Calculated properties

r2SCAN+rVV10 predicts that Ag2HgSnTeSe3 (Cm, monoclinic) has a mean Ag Bader volume of 23.8 Å3, a mean Hg Bader volume of 27.9 Å3, a mean Sn Bader volume of 23.0 Å3, a mean Te Bader volume of 38.2 Å3 and a mean Se Bader volume of 31.3 Å3.

r2SCAN predicts that La4Pd12Ga (Im-3m, cubic) has a DOS at the Fermi level of 0.24 per eV per atom.

r2SCAN predicts that Ca3Ag2Sn (P-3m1) has a real part of the dielectric constant at a wavelength of 633 nm of -5.4 and an imaginary part of the relative permittivity at 633 nm of 9.9.

r2SCAN predicts that Y2GaAlC (P4/mmm) has a real part of the dielectric constant at a wavelength of 633 nm of -3.6 and an imaginary part of the relative permittivity at 633 nm of 26.

r2SCAN+rVV10 predicts that Rb3Bi3NpS8 (R-3m, rhombohedral) has a magnitude of the Np spin magnetic moment with spin-orbit coupling of 2.79 μB.

HSE06 predicts that CrSeI (Cmcm, orthorhombic) has a computed band gap of 0.9 eV.

r2SCAN+rVV10 predicts that NiCrTe2 (P2_1/c, monoclinic) has a Vzz at the Ni nucleus of -2.55 ×10²¹ V/m², an asymmetry parameter η of the Ni EFG tensor of 0.99, an unsigned quadrupole coupling constant (QCC) of Ni of 9.98 MHz, a highest ν_NQR(Ni) of 5.75 MHz, a Vzz at the Cr nucleus of 1.25 ×10²¹ V/m² and an asymmetry parameter η of the Cr EFG tensor of 0.50.

r2SCAN predicts that Pd13Bi3 (Amm2) has an atomic volume of 17 A^3/atom.

r2SCAN+rVV10 gives C16H12O5S (P-1) an energy above the ground-state hull of 279 meV atom⁻¹, a cohesive energy (E_coh) of 5.17 eV per atom and a calculated density of 1.59 g/cm^3.

r2SCAN+rVV10 predicts that C8H7IO (Cc) has an effective mass of holes in the b direction of 2.9 m_0, an effective mass of holes at 12° to the c-axis of 3.4 m_0 and an effective hole mass along a direction tilted 12° from the normal to the b–c plane of 13 m_0.

r2SCAN gives SmMn4Co8 (I4/mmm, tetragonal) a Sm 5d PDOS at EF (states/eV/Sm atom) of 0.23, a Mn 3d PDOS at EF (states/eV/Mn atom) of 0.41 and a Co 3d PDOS at EF (states/eV/Co atom) of 0.52.

HSE06 predicts that CaZrPt2As2 (P6_3/mmc, hexagonal) has a computed band gap of 0.0 eV.

r2SCAN+U gives CuGaF5 (Immm, orthorhombic) a fluorine 2p occupation number per atom of 5.6 and a band center ε_2p − E_VBM of occupied F states of -2.28 eV.

HSE06 gives K2Sr2TeO6 (C2/m, monoclinic) a computed band gap of 4.0 eV.

r2SCAN gives BaGa3Al (I4mm, tetragonal) a modulus of rigidity (G) of 34.8 GPa, a modulus of elasticity of 85.8 GPa, a negative ratio of transverse to axial strain of 0.23, a calculated density of 5.47 g/cm^3, an inverse volume compressibility of 53.4 GPa and a universal anisotropic index of 0.34.

r2SCAN gives Y2Ga2Al3 (C2/m) a DOS at the Fermi level of 0.40 per eV per atom.